{"compound": "AuAlSe2", "space_group": "No. 122", "method": "PET-OMAD-S (machine-learned potential)", "lowest optical phonon at the zone centre (negative if imaginary) [cm⁻¹]": -34.06}
{"compound": "CoAlGe", "space_group": "No. 129", "method": "DFT (PBEsol)", "volume [Å³ per atom]": 13.9}